Calculated properties

Task: estimate the HSE06 result for vacant O site near the boundary between Al₂SiO₅ and GaN(0001) (2.5 Å into the amorphous Al2SiO5 from interface 2, the N face, (000-1), of GaN against Al2SiO5, at a site bonded to 1 Al + 1 Si, Fermi level at the VBM of GaN, against O2 molecules) (remark: one site in one model; a nearby site is lower; a lower state of another sort isn't counted; not converged with the cell's size; a lower structure may be missing; not checked against measurements).
Answer: formation energy (charge +2) 0.54 eV

Task: estimate the HISS result for an O vacancy near the interface of Al2O3/SiO2 on Si(001) (0.9 Å into the amorphous SiO2 from interface 4, the lower (001) face of Si against SiO2, at a site bonded to 2 Si, Fermi level at the VBM of Si, against O2 molecules) (remark: one site in one model; includes a wider rearrangement of the stack; not checked against measurements).
Answer: formation energy (charge +2) 6.73 eV

Q: What does RPBE//rev-vdW-DF2 give for SiH₂I adsorbed on Ni-terminated δ-Ni₂Si(100) (axes b < a < c) precovered with 5.7 CO per nm² (slab area 1.05 × 10⁻¹⁴ cm² per cell) (remark: the same calculation in rev-vdW-DF2 missed its lab check on clean surfaces; the layer rearranges into a higher form than its reference, and a lower one may exist)?
A: The formation energy (against SiH4(g), HI(g) and H2(g)) is -1.13 eV.

Task: estimate the optB88-vdW//rev-vdW-DF2 result for ZrBr adsorbed on Si-terminated ZrSi2(021) (axes c < a < b) (remark: the same calculation in rev-vdW-DF2 missed its lab check).
Answer: formation energy (against Zr(s), HBr(g) and H2(g)) -2.84 eV